We ran r2SCAN+rVV10 on Sc- and Ta-codoped o-Hf0.5Zr0.5O2 (Pca2₁), Sc at 12.5% and Ta at 12.5% of the cation sublattice (zero stress, single Hf12Zr12Sc4Ta4O64 SQS cell, homogeneous polarization switching with polar and spacer layers interchanged) and found that its anion switching displacement relative to the cations (mean) is 0.571 Å and its path-averaged dynamical charge of the anion is -1.96 e.

When polar orthorhombic (Pca21) ZrO2 with Sc on 6.25% of the cation sites and compensating vacancies on 1.56% of the O sites (Zr30Sc2O63 SQS (one configuration), (111) film strained biaxially by 0%, collective polarization reversal with role reversal of polar and spacer layers) is calculated with r2SCAN+rVV10, the anion switching displacement relative to the cations (mean) is 0.540 Å and the path-averaged dynamical charge of the anion is -1.97 e.

We ran r2SCAN+rVV10 on La-doped wurtzite AlN with La on 4.17% of cation sites (stress-free, one Al46La2N48 SQS, homogeneous ferroelectric reversal along the path through the layered-hexagonal nonpolar reference) and found that its anion switching displacement relative to the cations (mean) is 1.189 Å and its path-averaged dynamical charge of the anion is -2.96 e.

When polar orthorhombic (Pca21) Hf0.5Zr0.5O2 with Ti on 6.25% of the cation sites ((111) film at 0% biaxial strain, one quasi-random Hf15Zr15Ti2O64 cell, uniform polarization reversal through the tetragonal structure) is calculated with r2SCAN+rVV10, the anion switching displacement relative to the cations (mean) is 0.565 Å and the path-averaged dynamical charge of the anion is -1.96 e.

We ran r2SCAN+rVV10 on La- and F-doped o-ZrO2 (Pca2₁), La on 12.5% of cation sites and F on 6.25% of anion sites (cell relaxed to zero stress, single Zr28La4O60F4 SQS, all units switched together via the tetragonal structure) and found that its anion switching displacement relative to the cations (mean) is 0.510 Å and its path-averaged dynamical charge of the anion is -1.84 e.

When Ge-doped o-ZrO2 (Pca2₁) at 6.25% of the cation sites, with the dopants layered in successive adjacent cation planes perpendicular to b (uniform P → −P switching, O through the cation planes via Pbcm, unstressed Zr30Ge2O64 cell) is calculated with r2SCAN+rVV10, the anion switching displacement relative to the cations (mean) is 0.788 Å and the path-averaged dynamical charge of the anion is -2.04 e.

We ran r2SCAN+rVV10 on V- and N-doped o-HfO2 (Pca2₁), V on 12.5% of cation sites and N on 6.25% of anion sites (cell relaxed to zero stress, single Hf28V4O60N4 SQS, all units switched together via the tetragonal structure) (remark: the tetragonal structure is distorted) and found that its anion switching displacement relative to the cations (mean) is 0.430 Å and its path-averaged dynamical charge of the anion is -1.89 e.

When In-doped wurtzite GaN with In on 41.7% of cation sites (stress-free, one Ga28In20N48 SQS, homogeneous ferroelectric reversal along the path through the layered-hexagonal nonpolar reference) is calculated with r2SCAN+rVV10, the anion switching displacement relative to the cations (mean) is 1.321 Å and the path-averaged dynamical charge of the anion is -2.97 e.

We ran r2SCAN+rVV10 on polar orthorhombic (Pca21) HfO2 with Ti on 9.38% of the cation sites (stress-free, one quasi-random Hf29Ti3O64 cell, uniform polarization reversal through the tetragonal structure) (remark: the tetragonal structure is distorted) and found that its anion switching displacement relative to the cations (mean) is 0.558 Å and its path-averaged dynamical charge of the anion is -1.95 e.

When polar orthorhombic (Pca21) HfO2 with Y on 6.25% of the cation sites and F on 3.12% of the anion sites (stress-free, one quasi-random Hf30Y2O62F2 cell, uniform polarization reversal with the polar and spacer layers swapping roles) is calculated with r2SCAN+rVV10, the anion switching displacement relative to the cations (mean) is 0.560 Å and the path-averaged dynamical charge of the anion is -1.91 e.

We ran r2SCAN+rVV10 on polar orthorhombic (Pca21) HfO2 with Ta on 6.25% of the cation sites and N on 3.12% of the anion sites (stress-free, one quasi-random Hf30Ta2O62N2 cell, uniform polarization reversal through the tetragonal structure) (remark: the tetragonal structure is distorted) and found that its anion switching displacement relative to the cations (mean) is 0.568 Å and its path-averaged dynamical charge of the anion is -1.95 e.

When polar orthorhombic (Pca21) ZrO2 with Ba on 3.12% of the cation sites and compensating vacancies on 1.56% of the O sites ((001) layer under equibiaxial strain of -2%, one Zr31BaO63 special quasi-random cell, domain-wall-free switching through Pbcm with oxygen displaced across the cation layers) is calculated with r2SCAN+rVV10, the anion switching displacement relative to the cations (mean) is 0.652 Å and the path-averaged dynamical charge of the anion is -1.97 e.